Calculated properties

r2SCAN meta-GGA run on CuAl3As2Te2 (P-4m2), (001) surface (remark: may be polar) finished: surface energy σ = 1.03 J/m^2
r2SCAN+rVV10 run on SnCs2Te4 (C2, monoclinic), (100) face finished: surface energy σ = 0.19 J/m^2